Crystal	System	Method	Remark	Bader charge of the reacting Si atom at the transition state [e]	Bader charge of the reacting O atom at the transition state [e]	Bader charge of the reacting F atom at the transition state [e]	Bader charge of the reacting H atom at the transition state [e]
α-cristobalite SiO2(101) with 4.9 Si-CH3 per nm²	etch step (*O)3Si(CH3) + HF(g) → (*O)2SiF(CH3) + *OH (HF breaking the Si-O back bond), 1.63 nm² cell	r²SCAN+rVV10	the saddle covers only a later part of the step; charges from the smooth valence density	3.13	-1.49	-0.86	0.69